Crystal & Space group & Case & Theory & Result \\
\hline
GeP & R-3m, rhombohedral & freestanding sheet, 1 layer & DFT-LDA & electron affinity 4.49 eV \\
AlGaNP & P3m1, trigonal & (11-20) face, 5.2 Å film & HSE06+D3(BJ) & theoretical smallest direct gap 2.228 eV \\
IrSrBN & P4/nmm, tetragonal & P atom occupying a N lattice site (PN), 1 in 8 & r²SCAN & lattice constant a 3.819 Å; lattice constant c 8.134 Å; mean distance from the doped site to its nearest neighbour 1.901 Å; change in volume per atom 3.429 % \\
A15 Nb3Ge & - & Li atom occupying a Ge lattice site (LiGe), 1 in 8 & DFT-LDA & density of states within about 0.4 eV of the Fermi level 1.145 states/eV per atom \\